First-principles data

## ordered AlAs0.75P0.25 (#215), neutral Al on the P site (AlP), 64-atom cell
WC results
total spin moment m_s of the cell: 2 μ_B
maximum atom-resolved spin moment: 0.566 μ_B

## MgZn2O3 (#36), Ni on the Zn site (NiZn) (site 2 of 2), 1 in 8
DFT (PBE) results
total spin moment m_s of the cell: 2 μ_B
maximum atom-resolved spin moment: 1.498 μ_B

## FePO3 (#160), neutral Fe monovacancy (VFe), 40-atom cell
DFT (PBEsol) results
total spin moment m_s of the cell: 4 μ_B
maximum atom-resolved spin moment: 3.735 μ_B

## YbMg2Bi2 (P-3m1), neutral Mg vacancy, under -1.2% of biaxial strain in the (0001) plane, 30-atom cell
HSE06+D3(BJ) results
remark: doubtful; 4f moments left out
total spin moment m_s of the cell: 0.497 μ_B
maximum atom-resolved spin moment: 0.050 μ_B

## BN (#119), C on the N site (CN), under -2% of biaxial strain in the (001) plane, 1 in 16
PBE+D3 results
remark: doubtful
total spin moment m_s of the cell: 0.153 μ_B
maximum atom-resolved spin moment: 0.044 μ_B

## InAl2BP4 (P3m1), neutral Al vacancy (site 2 of 2), 32-atom cell
revPBE results
remark: doubtful
total spin moment m_s of the cell: 0.002 μ_B
maximum atom-resolved spin moment: 0.000 μ_B

## PbCdI4 (R-3m), neutral Cd vacancy, 24-atom cell
PBE+D3 results
remark: doubtful: the moment doesn't fit the electron count, so bands are partly filled on this k-mesh
total spin moment m_s of the cell: 1.852 μ_B
maximum atom-resolved spin moment: 0.263 μ_B

## ordered Ge1.5Si1.5N4 (#9), In on the Ge site (InGe) (site 3 of 3), 1 in 6
DFT (PBEsol) results
remark: doubtful
total spin moment m_s of the cell: 0.000 μ_B
maximum atom-resolved spin moment: 0.000 μ_B

## HfSnGe2Si2N8 (P1), neutral Ge vacancy (site 1 of 2), 28-atom cell
rSCAN results
total spin moment m_s of the cell: 2 μ_B
maximum atom-resolved spin moment: 0.513 μ_B

## ordered GeSn1.5Si0.5N4 (#6), In on the Sn site (InSn) (site 2 of 3), 1 in 6
HSEsol results
remark: doubtful
total spin moment m_s of the cell: 1 μ_B

## stannite-type Cu2CoSnS4, Sb on the Co site (SbCo), 1 in 4
WC results
remark: doubtful: the moment doesn't fit the electron count, so bands are partly filled on this k-mesh
total spin moment m_s of the cell: 2.737 μ_B
maximum atom-resolved spin moment: 2.064 μ_B

## GaBNP (P-6m2), C substituting for N, 1 in 9
DFT-LDA results
total spin moment m_s of the cell: 1 μ_B
maximum atom-resolved spin moment: 0.218 μ_B